Computed values

formula & symmetry & system & expt. & functional & remark & top optical phonon [cm-1] \\
\hline
15R-SiC & - & +1.6% equibiaxial strain in (11$\bar{2}$0) & unstrained SiC (15R, R3m): highest zone-centre phonon 965 cm⁻¹ (Raman) & MACE-MPA-0 (machine-learned potential) & without LO-TO splitting & 830 \\
L12 Pd$_3$Ti & - & +2% equibiaxial strain in (001) & - & WC & without LO-TO splitting & 224 \\
NiSnO3 & R-3 & -2.25% uniaxial strain along [11-20], other dimensions held & - & GGA-PBEsol & without LO-TO splitting & 609 \\
NbSi$_4$C$_5$ & I$\bar{4}$ & - & - & r²SCAN & without LO-TO splitting & 791 \\